According to r2SCAN meta-GGA, Zr₂Rh₃Ir₃ (Pmmm) has a ħω_p of 5.91 eV, a root mean square (RMS) electron velocity on the Fermi surface of 5.49 ×10⁵ m/s, a ρ·λ of 8.29 ×10⁻¹⁶ Ω m², a min. plasma freq. of 5.20 eV, a maximum plasma frequency of 6.39 eV and a resistivity × MFP along the best axis of 7.25 ×10⁻¹⁶ Ω m². According to r²SCAN+rVV10, C₉H₈N₂ (Pc) has a formation energy relative to the convex hull of 171 meV atom⁻¹, a cohesive energy of the solid of 5.16 eV per atom and a volumetric mass density of 1.26 g/cm³. At the r²SCAN+U+rVV10 level, Mn₂PdO₆ (P3̄1m) shows a C11 of 354 GPa, a C12 of 79.2 GPa, a C13 of 21.7 GPa, a C33 of 45.7 GPa, a C44 of 13.6 GPa and a C15 of 9.3 GPa. According to r²SCAN+rVV10, FrPaS₃ (Pm3̄m) has a principal EFG component V_zz at the Fr site of 0.00 ×10²¹ V/m², a principal EFG component V_zz at the Pa site of 0.00 ×10²¹ V/m², a principal EFG component V_zz at the S site of 0.024 ×10²¹ V/m², a sulfur electric field gradient (EFG) asymmetry parameter of 0.00, a magnitude of e²qQ/h at the S site of 0.041 MHz and a highest nuclear quadrupole resonance frequency of sulfur of 0.020 MHz. According to r2SCAN meta-GGA, CdSeO₃ (P2₁/c) has an effective mass of electrons at an angle of 4° to the crystallographic a axis of 0.67 m0, a b-axis electron effective mass of 1.6 m0 and an electron effective mass at 4° from the normal to the ab plane of 3.3 m0. At the r2SCAN meta-GGA level, Sc₈AsP₃Te₃ (R3̄m) shows a σ_abs/V for a small spherical nanoparticle in water at λ = 400–700 nm of 12 μm²/μm³ and a σ_abs/V for a small spherical nanoparticle in water at λ = 700–1350 nm of 11 μm²/μm³. According to r2SCAN meta-GGA, HoCr₄Al₈ (I4/mmm) has a DOS at the Fermi level of 0.28 per eV per atom. According to r2SCAN meta-GGA, V₄Cr₃Rh (P4/mmm) has a DOS at the Fermi level of 0.43 per eV per atom. At the r2SCAN meta-GGA level, CaHfIr₂Al (I4̄m2) shows a heat of formation of -0.84 eV per atom. At the r²SCAN+U level, Ca₂WMoO₆ (P2₁/c) shows a mean W spin magnetic moment including the spin polarization it induces of 1 Bohr magnetons and a mean Mo spin magnetic moment including the spin polarization it induces of 3 Bohr magnetons. According to r2SCAN meta-GGA, SrNiSn₂ (Pnma) has a ⟨ε_2^inter⟩ (800–2500 nm) of 34. At the r2SCAN meta-GGA level, Y₄Pd₂Ga₅ (P2/m) shows a real relative permittivity (n² − k²) at 633 nm of -6.4 and an ε_2 at 633 nm of 15. According to r2SCAN meta-GGA, CsEuCr₂O₈ (P3̄m1) has a first-neighbor distance r(Cr–O) of 1.60 Å, a first-neighbor distance r(Eu–O) of 2.29 Å and a first-neighbor distance r(Cs–O) of 3.26 Å. According to r²SCAN+rVV10, Cs2CrS4 (Pnma) has a heat of formation of -1.05 eV per atom. At the r²SCAN shifted to the HSE06 gap level, Li₂TcF₆ (P4₂/mnm) shows a n_⊥c (λ = 589 nm) of 1.57 and a refractive index along the c axis at 589 nm of 1.61. At the r2SCAN meta-GGA level, MgGa2F6 (C2/c) shows a band gap pressure coefficient of 119 meV/GPa, a calculated change in band gap per unit volumetric strain of -2.79 eV, a calculated rate of change of the minimum vertical gap with the natural logarithm of volume of -2.69 eV and a bulk modulus of elasticity of 23.4 GPa.